Simulation summary

At the r2SCAN level, hexagonal CaAu2 (space group P6/mmm) shows an average Bader volume per Ca atom of 13.7 Å³ and an average Bader volume per Au atom of 27.0 Å³.
According to r2SCAN, cubic Ti6ZnBi (space group Pm-3) has an average Bader volume per Ti atom of 14.8 Å³, an average Bader volume per Zn atom of 22.4 Å³ and an average Bader volume per Bi atom of 28.9 Å³.